Computed values

r²SCAN on r²SCAN+rVV10 geometries gives a surface Ru atom (bonded to 9 Ru, and to C of the adsorbate; 1.2 Å below the adsorbate-free surface's top heavy atom) beside intact adsorbed CF3 on Ru(0001), with a quarter layer of O in hcp hollows (2×2) (coverage 0.99 per nm²) a Bader effective charge of ruthenium in the ground state of 0.11 e and a Q_Bader of Ru (final state, incl. core-hole charge) of -0.22 e.